Calculated properties

When Ta at the Σ9 (114)[1-10] symmetric tilt boundary in face-centred cubic Ir (solute coverage 0.8 atoms/nm²) is calculated with r²SCAN (remark: this method missed its lab check; a lower structure may exist), the segregation energy from its most stable site in bulk Ir (negative if bound) (most stable site) is -0.58 eV.